Simulation summary

VSe2 (P63/mmc) / r2SCAN+rVV10 / cell volume per atom 21 Å3/atom
In7Ga24SiN32 (P-43m) / r2SCANh / cell volume per atom 12 Å3/atom